## PbGeF<sub>6</sub> (space group R-3m)
DFT-r2SCAN results
F<sub>2</sub> release energy: 6.91 eV per molecule
mass loss as F<sub>2</sub> in the first decomposition step: 19.3 %

## silver titanium fluoride (AgTiF<sub>6</sub>) (space group P-1)
DFT-r2SCAN results
F<sub>2</sub> release energy: 2.83 eV per molecule
mass loss as F<sub>2</sub> in the first decomposition step: 7.0 %

## PdGeF<sub>6</sub> (space group R-3)
DFT-r2SCAN results
F<sub>2</sub> release energy: 4.95 eV per molecule
mass loss as F<sub>2</sub> in the first decomposition step: 13.0 %

## lithium chromium fluoride (LiCrF<sub>6</sub>) (space group R-3)
r2SCAN+U results
F<sub>2</sub> release energy: 1.41 eV per molecule
mass loss as F<sub>2</sub> in the first decomposition step: 5.5 %